Simulation summary

Within r2SCAN+D3(BJ), a substitutional Br impurity at the Te site (Br_Te) in V₂Te in P4/nmm, #129 (sublattice concentration 1/8) is found to have a DOS near E_F (about ±0.4 eV) of 0.777 states/eV per atom.

Mg₃Y₂Au₂ in Cmmm, #65 was studied in rMS-RPBEl, where its mean atomic volume equals 24.6 Å^3/atom.

Within PET-MAD-S 1.6 (machine-learned potential), a neutral Al-on-As antisite (site 2 of 4) in In5AlAs4Sb2 in P1 (24-atom cell, from the pure elements) is found to have a formation enthalpy of 2.43 eV.

Within HSE06, Cs₂SrPb₂Se₄ in C2/m, #12 is found to have a computed band gap E_g of 1.71 eV.